DFT results

I-42d ZnSiAs2(110) on P-4m2 AlGaAs2(100) [zincblende (110)]; r²SCAN+rVV10; work of separation 1.84 J/m²; shortest distance across 2.39 Å; interface dipole 0.17 eV
GaP(110)/SiGe(110) interface, fit 2; r²SCAN+rVV10; work of separation 1.81 J/m²; shortest distance across 2.30 Å; interface dipole -0.13 eV
Cu$_2$HgSiS$_4$(010)/Ag$_2$ZnSnS$_4$(110) interface; r²SCAN+rVV10; work of separation 0.48 J/m²; shortest distance across 2.26 Å; interface dipole -0.32 eV
Sb(0001)/WC-terminated W$_2$C(110) (ζ-Fe2N type) interface; r²SCAN+rVV10; work of separation 1.46 J/m²; contact angle 0 degrees; spacing 2.23 Å
TaAs$_2$(100)/SiC(110) [F$\bar{4}$3m] interface; r²SCAN+rVV10 (remark: this method failed a lab check: work of separation); work of separation 2.32 J/m²
hexagonal CdSe(11$\bar{2}$0)/ZnAs(100) interface; r²SCAN+rVV10; work of separation 0.69 J/m²; shortest distance across 2.60 Å; interface dipole -0.27 eV
Cd(10$\bar{1}$1)/Cu$_6$Sn$_5$(110) interface; r²SCAN+rVV10; work of separation 1.64 J/m²; shortest distance across 2.58 Å; contact potential -0.23 eV
NbAs$_2$(20$\bar{1}$)/Zr(10$\bar{1}$0) interface; r²SCAN+rVV10; work of separation 3.67 J/m²; shortest distance across 2.57 Å; contact potential 1.26 eV
Co$_2$Si(001)/MgCN$_2$(11$\bar{2}$0) interface; r²SCAN+rVV10 (remark: this method failed a lab check: work of separation); work of separation 0.96 J/m²
GeS(001)/Si$_2$N$_2$O(110) interface; r²SCAN+rVV10; work of separation 0.97 J/m²; shortest distance across 1.84 Å; interface dipole -0.87 eV
P-62m TaN(10-10) on R-3m Bi2Te3(0001); r²SCAN+rVV10 (remark: this method failed a lab check: work of separation); work of separation 1.50 J/m²
Pt$_2$Si(112)/BaMoO$_3$(110) interface; r²SCAN+rVV10; work of separation 1.42 J/m²; shortest distance across 2.10 Å; contact potential 1.86 eV